Calculated properties

| crystal | symmetry | system | theory | remark | result |
|---|---|---|---|---|---|
| clean Si(001)-2×1 | - | reaction B(CH3)3(g) → B(CH3)2* + CH3* (dissociative adsorption; the two halves go to the two atoms of one dimer) at whichever two nearby dimer atoms give the lowest path (bare Si and bare Si), 2.36 nm² cell | rev-vdW-DF2//r2SCAN+rVV10 | not checked against measurements | adsorption energy before reaction (negative if bound) -0.68 eV; reaction energy (from the separated reactants to the product) -1.97 eV |
| HF2⁻-mediated Si–N bond breaking in the Si(OH)3-NHSi(NH2)3 cluster model of silicon nitride in water | - | 3 further explicit waters, etchant at 1 mol/L, associative path | ωB97M-V/SMD//B3LYP-D4 | this method missed its lab check; the vibrations don't confirm a saddle | Gibbs energy of the second transition state relative to the separated reactants (Si-N breaks, 25 °C) 5.7 kJ/mol |
| antipolar o-HfO2 (001) film (Pbca, freestanding, 6 cation layers thick) | - | indexed on a 10.0 × 5.2 × 5.0 Å cell, with 2 HF taken up on each face per 52 Å² cell | PBEsol on r2SCAN+rVV10 geometries | not checked against measurements; the bare film is only metastable | energy change from the bare film (per HF taken up, negative if favorable) -2.352 eV |
| clean adatom-covered Ge(111)-(2×2) surface | - | reaction GaCl3(g) → GaCl2* + Cl* (dissociative adsorption; GaCl2 goes to the Ge rest atom and Cl to the Ge adatom) at an adatom and the nearest rest atom (bare Ge and bare Ge), 1.66 nm² cell | HSE06-D3(BJ)//r2SCAN+rVV10 | r2SCAN+rVV10 missed its lab check on barriers | activation barrier (from the adsorbed state) 0.33 eV; transition-state energy (relative to the separated reactants) -1.69 eV; reverse barrier 0.05 eV |
| Si3N4 | P31c | α-Si3N4-type structure, in tension along [0001], other stresses relaxed | DFT (PBEsol) | not checked against measurements | engineering tensile strain at the peak stress 27.5 % |
| gaseous SiMe3(Me-amd) | - | name: (N,N'-dimethylacetamidinato)trimethylsilane | binary-encounter-Bethe (BEB) theory on Hartree-Fock orbitals with an ωB97M-V threshold | this method missed its lab check | peak total electron-impact ionization cross section 26.0 Å² |
| NiAl | Pm-3m | point defect Cr(Ni), rich limits set by the pure elements or spontaneous vacancies, ignoring other compounds | optB86b-vdW on r2SCAN geometries | not checked against measurements | solution energy (Ni-rich, Cr from bulk Cr) 1.83 eV; solution energy (Al-rich, Cr from bulk Cr) 0.77 eV |
| amorphous indium-gallium oxide (1:5 In:Ga) | - | O atom (bonded to 1 In and 2 Ga; 2.64 Å from the defect) at an O vacancy with one H 3.2 Å away (charge -1; as H on metal; the missing O was bonded to 3 Ga; the metals nearest to the vacant site are Ga at 1.6 Å, In at 1.8 Å, Ga at 2.1 Å, Ga at 3.1 Å and Ga at 3.4 Å) | HSE06 on r2SCAN geometries | such values missed their lab check; a learned potential made the glass; metals trap two of the electrons, and in HSE06 such forms are almost never as stable as charge +1; the sign means little, as η is near 1 | quadrupole coupling C_Q of ¹⁷O -5.56 MHz |
| bare SnO2 rutile (110) | - | etch step *OH + *OH → *O + H2O(g) (H2O forming from OH and a neighbouring OH; once the site has reacted with 2 HCl), 1.29 nm² cell | HSE06-D3(BJ)//r2SCAN+rVV10 | not checked against measurements; sensitive to the slab's thickness; the initial surface may have a lower form | activation barrier 2.34 eV; reverse barrier (from the adsorbed products) 0.67 eV |
| fluorinated In2O3(111) surface of the bixbyite phase at a F coverage of 3.4 nm⁻² | - | ligand transfer F* + SiCl2(CH3)2 → Cl* + SiFCl(CH3)2, which hands Cl to a top In atom (originally bonded to 3 O and 3 F), 1.78 nm² cell | ωB97M-V//r2SCAN+rVV10 | not checked against measurements; the reagent may bind far more strongly at the surface's O | adsorption energy before reaction (negative if bound) -0.50 eV |
| antipolar orthorhombic Pbca HfO2 with a scandium cation fraction of 6.25% and a compensating oxygen-vacancy concentration of 1.56% of O sites | - | clamped to the polar phase's (111) plane at +2% biaxial strain, in its own lowest orientation, one quasi-random Hf30Sc2O63 cell | r2SCAN meta-GGA | not checked against measurements | energy relative to the polar Pca21 film 2.8 meV per formula unit |
| alpha-quartz SiO2 | P3_221 | Ga(Si)-Cu(i) complex, charge -1, spin 1/2, about C1 symmetry, nucleus: O with 2 Si at 1.61 to 1.69 Å, 2.77 Å from the atom with the most spin | PBEsol on HSE06 geometries | this charge is never the stable one | isotropic ¹⁷O hyperfine coupling a -75.1 MHz; axial ¹⁷O hyperfine coupling b (A∥ = a + 2b) -16.0 MHz; quadrupole coupling eQVzz/h of ¹⁷O -4.49 MHz; net spin on the atom (in its Voronoi cell) 0.108 electrons |
| amorphous HfO2 on monolayer WS2 | - | O dangling bond (backed by two Hf) (charge -1; 1.2 Å into the amorphous HfO2 from the interface; nearest its centre are O at 0.0 Å, Hf at 2.0 Å and Hf at 2.0 Å) in a stack | PBEsol on HSE06+D3(BJ) geometries | atoms' shifts narrowly missed their lab check; one small model of the interface | initial-state Hf 4f binding-energy shift caused by the defect (one atom 3.8 Å from the defect's centre) -0.23 eV; initial-state O 1s binding-energy shift caused by the defect (one atom 3.9 Å from the defect's centre) -0.31 eV |
| HfO2 on Ge(001) | - | Ge dangling bond (backed by three Ge) (charge 0; spin moment 1 μB; 0.4 Å into the Ge from the interface; nearest its centre are Ge at 0.0 Å, Ge at 2.5 Å and Ge at 2.5 Å) in a stack | PBEsol on HSE06 geometries | atoms' shifts narrowly missed their lab check; one small model of the interface; includes a wider rearrangement of the stack | initial-state Ge 2p binding-energy shift caused by the defect (one atom 0.0 Å from the defect's centre) 0.17 eV; initial-state Ge 2p binding-energy shift caused by the defect (mean over 2 atoms 2.5 Å from the defect's centre, the lower in value of 2 sorts there) -0.03 eV; initial-state Ge 2p binding-energy shift caused by the defect (one atom 2.5 Å from the defect's centre, the higher in value of 2 sorts there) 0.02 eV; initial-state O 1s binding-energy shift caused by the defect (mean over 2 atoms 3.1 Å from the defect's centre) 0.12 eV; initial-state O 1s binding-energy shift caused by the defect (one atom 3.4 Å from the defect's centre) -0.07 eV; initial-state O 1s binding-energy shift caused by the defect (one atom 3.7 Å from the defect's centre) 0.25 eV |
| MoP | P-6m2 | Os migration by the vacancy mechanism, on P's site, paired with a vacancy of P | optB86b-vdW on r2SCAN geometries | the same calculation in r2SCAN missed its lab check; an upper bound | activation energy of diffusion at a fixed vacancy concentration 1.30 eV |
| alpha-Al2O3 | R-3c | Ga(Al)-Zr(Al) complex, in its lowest form at each charge | r2SCAN meta-GGA | not checked against measurements | relaxation volume (charge +1, Fermi level at the valence band top) 13.6 Å³; relaxation volume (charge +1, Fermi level at the conduction band bottom) 21.5 Å³; slope of the formation energy with tensile biaxial strain in the (001) plane (charge +1, Fermi level at the valence band top) -312 meV/%; slope of the formation energy with tensile strain under uniaxial stress along [100] (charge +1, Fermi level at the valence band top) -110 meV/% |